Computed values

r²SCAN predicts that the bcc Mo(110) / about 4 Å of melt-quenched MoO2 / bcc Mo(110) junction (the lowest in energy of 3 small samples, listed from the bottom up, close-packed rows parallel) (remark: a learned potential made the glass; the film has reacted with the leads) has an average Bader charge of O atoms in the interlayer of -1.16 e and an average Bader charge of Mo atoms in the interlayer of 1.15 e.